According to vdW-DF3-opt1, BaSrScSbO6 (space group F-43m, cubic) has an electron band mass of 0.58 m₀.
At the HSE06 level, NaGaIn2F6 (space group R-3m, rhombohedral) shows an electron band mass of 0.47 m₀.
At the PBEsol level, SrN3I (space group P21/m, monoclinic) (remark: doubtful) shows an electron band mass of 1.03 m₀.
According to PBEsol, In4GaAlN6 (space group P3m1, trigonal) (remark: doubtful: the gap is so narrow that the bands may be inverted) has an electron band mass of 0.05 m₀.
According to PBEsol, Sr2TlTaO6 (space group Fm-3m, cubic) (remark: doubtful) has an electron band mass of 0.36 m₀.
At the HSE06 level, Cd2ZnS2Te (space group P3m1, trigonal) shows an electron band mass of 0.14 m₀.
At the LDA level, Cs2Na3LiF6 (space group C2, monoclinic) shows an electron band mass of 0.50 m₀.
According to r2SCAN, YAsS2 (space group Cm, monoclinic) has an electron band mass of 0.42 m₀.
At the MS1 level, ZnIn4P4S (space group R3m, rhombohedral) shows an electron band mass of 0.10 m₀.
At the r2SCAN level, CaZrCl6 (space group Fm-3m, cubic) (remark: doubtful) shows an electron band mass of 1.23 m₀.
At the r2SCAN level, Ge9Si (space group R3m) (remark: doubtful) shows an electron band mass of 0.05 m₀.
According to LDA+U, CaRe2O8 (space group P-3m1) (remark: doubtful: it relaxed to a cell whose proportions differ from the given one's by over 8%) has an electron band mass of 1.70 m₀.
According to r2SCAN+D3(BJ), HfSnPt2Se8 (space group P2/m) has an electron band mass of 0.36 m₀.
At the BEEF-vdW level, Rh4S3OCl4 (space group P3m1, trigonal) (remark: doubtful: it relaxed to a cell whose proportions differ from the given one's by over 8%) shows an electron band mass of 3.15 m₀.
At the HSE06 level, Ca3BrCl5 (space group Amm2, orthorhombic) shows an electron band mass of 0.87 m₀.
According to HSE06, Ga2AlPAs2 (space group Cm) (remark: doubtful) has an electron band mass of 0.34 m₀.
According to r2SCAN+D3(BJ), Y2Ga2Al3As7 (space group R3m, rhombohedral) has an electron band mass of 0.13 m₀.
At the r2SCAN level, LiVTe2 (space group P63/mmc) shows an electron band mass of 0.95 m₀.
According to r2SCAN, NaAuS2 (space group P4/mbm, tetragonal) has an electron band mass of 0.65 m₀.
According to PBEsol, Cs3Rb2AuSb2 (space group R-3m) has an electron band mass of 0.20 m₀.
At the r2SCAN level, Ca2Mg2AsSe2Cl (space group Imm2) shows an electron band mass of 0.25 m₀.
At the rev-vdW-DF2 level, W2Mo2Te7Se (space group Pm, monoclinic) shows an electron band mass of 0.96 m₀.
According to TASK, LiCdAs (space group P63mc, hexagonal) has an electron band mass of 0.07 m₀.
According to TM, Cd3Zn2SeSTe3 (space group Cm) has an electron band mass of 0.09 m₀.